Simulation summary

When MnBiBr₅ (C2/c, No. 15) is calculated with r²SCAN+U+rVV10, the effective mass of electrons in the [101] direction is 0.12 m_e, the effective mass of electrons in the [101̄] direction is 14 m_e and the electron effective mass along b is 16 m_e.
When ScSe₂ (C2/m, No. 12) is calculated with r²SCAN, the effective mass mn* for electrons 8° away from the a axis is 0.44 m_e, the electron effective mass along b is 1.3 m_e and the electron effective mass at 8° from the normal to the ab plane is 1.6 m_e.
We ran r²SCAN+U on MoLa₂CaO₆ (P2₁/c, No. 14) and found that its electron effective mass at 2° from the normal to the ab plane is 9.6 m_e and its effective mass mn* for electrons 2° away from the a axis is 34 m_e.
We ran r²SCAN+rVV10 on C4H2Cl2N2S (P21/c) and found that its conduction-band effective mass at 13° from [101] is 5.9 m_e, its effective mass mn* for electrons 27° away from the a axis is 8.7 m_e and its electron effective mass along b is 9.5 m_e.
We ran r²SCAN+rVV10 on BiKSe₂ (R3̄m, No. 166) and found that its electron mass m* in the basal (ab) plane is 0.15 m_e and its electron m* (∥ c) is 1.5 m_e.
When Ti₂Eu₂SrO₇ (I4/mmm, No. 139) is calculated with r²SCAN, the electron mass m* in the basal (ab) plane is 1.6 m_e and the electron m* (∥ c) is 5.9 m_e.
We ran r²SCAN+rVV10 on In₂BaSe₄ (I422, No. 97) and found that its electron mass m* in the basal (ab) plane is 0.59 m_e and its electron m* (∥ c) is 0.20 m_e.
We ran r²SCAN+rVV10 on AgPSe₂ (P2₁2₁2₁, No. 19) and found that its electron effective mass along a is 0.82 m_e, its electron m* (∥ c) is 1.2 m_e and its electron effective mass along b is 2.6 m_e.
We ran r²SCAN on PbTl₂P₂O₇ (R32, No. 155) and found that its electron mass m* in the basal (ab) plane is 0.45 m_e.
We ran r²SCAN+U on TiVMo2O6 (R3) and found that its electron mass m* in the basal (ab) plane is 8.7 m_e and its electron m* (∥ c) is 9.8 m_e.
When Ti₂Mn₃LiO₁₀ (P1, No. 1) is calculated with r²SCAN+U, the effective mass of electrons in the [11̄0] direction is 4.6 m_e and the effective mass of electrons in the [111] direction is 40 m_e.
We ran r²SCAN on AlAcNa₂H₈ (P2/m, No. 10) and found that its effective mass mn* for electrons 11° away from the a axis is 0.26 m_e, its electron effective mass at 11° from the normal to the ab plane is 0.92 m_e and its electron effective mass along b is 1.8 m_e.
When LuKGeS₃ (P2₁/m, No. 11) is calculated with r²SCAN+rVV10, the electron effective mass along b is 0.18 m_e, the effective mass mn* for electrons 13° away from the a axis is 4.5 m_e and the electron effective mass at 13° from the normal to the ab plane is 14 m_e.
We ran r²SCAN on Ga2Al4O9 (P-3c1) and found that its electron mass m* in the basal (ab) plane is 0.38 m_e and its electron m* (∥ c) is 0.40 m_e.
We ran r²SCAN+rVV10 on MnTl2SnPo4 (I-42m) and found that its electron mass m* in the basal (ab) plane is 0.19 m_e and its electron m* (∥ c) is 0.25 m_e.
When Sn₃AsO₄F₃ (R3, No. 146) is calculated with r²SCAN, the electron mass m* in the basal (ab) plane is 1.3 m_e and the electron m* (∥ c) is 1.9 m_e.
When P₁₅H (P1̄, No. 2) is calculated with r²SCAN+rVV10, the conduction-band effective mass at 18° from [101] is 0.61 m_e, the conduction-band effective mass at 10° from [101̄] is 0.75 m_e and the electron effective mass at 6° from the normal to the ac plane is 1.3 m_e.
We ran r²SCAN on SnCuGd₃S₇ (P6₃, No. 173) and found that its electron mass m* in the basal (ab) plane is 2.4 m_e and its electron m* (∥ c) is 0.52 m_e.
We ran r²SCAN on Ti₂O₉P₂ (P1̄, No. 2) and found that its electron effective mass at 7° from the normal to the ac plane is 12 m_e, its effective mass mn* for electrons 18° away from the a axis is 26 m_e and its conduction-band effective mass at 5° from [101̄] is 34 m_e.
When Ti₁₁BaO₂₀ (P1̄, No. 2) is calculated with r²SCAN+U, the conduction-band effective mass at 5° to the b direction is 5.2 m_e and the electron effective mass at 5° from the normal to the ab plane is 28 m_e.
We ran r²SCAN on HfRbCsO₃ (Cmcm, No. 63) and found that its electron effective mass along b is 0.38 m_e, its electron effective mass along a is 0.46 m_e and its electron m* (∥ c) is 0.49 m_e.
When TlHoF6 (R-3) is calculated with r²SCAN, the electron mass m* in the basal (ab) plane is 0.85 m_e and the electron m* (∥ c) is 0.81 m_e.
When RhF₄ (P2₁/c, No. 14) is calculated with r²SCAN+rVV10, the electron m* (∥ c) is 5.7 m_e and the electron effective mass along b is 6.4 m_e.
We ran r²SCAN on Ti₄Na₂O₉ (C2/m, No. 12) and found that its electron effective mass along b is 0.93 m_e.